DFT results

Compound	Space group	Case	Theory	Result
As2BeK2Zn	Pmmn	-	r²SCAN+rVV10	density ρ 3.48 g/cm³; E_hull (compound itself excluded from the hull) 17 meV per atom; E_coh 2.81 eV atom⁻¹
CaF6NaSb	P3	-	r2SCAN	net spin moment 0.00 Bohr magnetons per atom
Li2WO4	R-3	temperature: 300	r2SCAN	r2SCAN BTE lattice thermal conductivity along c at 300 K 3.94 W/m·K
Cu3O4Sr	Pmmm	-	r²SCAN, from the optical spectrum	plasma frequency of the Drude term 4.41 eV